First-principles data

Q: What does r2SCAN with half a core hole give for a hydroxyl's O at interstitial H (charge +1) in amorphous In$_2$O$_3$ (remark: such values missed their lab check; a learned potential made the glass; some sites aren't minima in HSE06; some sites include a lasting rearrangement of the glass)?
A: The O K-edge NEXAFS centroid position (528 to 548 eV, broadened by 1 eV, energy axis calibrated on the experimental ZnO peak, mean of 16 absorbing sites) is 539.72 eV, the O K-edge absorption centroid (528–548 eV, 1 eV broadening, calibrated to the measured ZnO peak, minimum over 16 sites) is 539.02 eV, the O K-edge absorption centroid (528–548 eV, 1 eV broadening, calibrated to the measured ZnO peak, maximum over 16 sites) is 540.37 eV, the 1σ width of the distribution of O K-edge spectral centroids over 16 absorbing sites is 0.31 eV, the O K-edge XAS centroid (528–548 eV, 1 eV broadening, calibrated to the measured ZnO peak, averaged over the 4 O sites bonded to 2 In) is 539.50 eV and the O K-edge XAS centroid (528–548 eV, 1 eV broadening, calibrated to the measured ZnO peak, averaged over the 11 O sites bonded to 3 In) is 539.79 eV.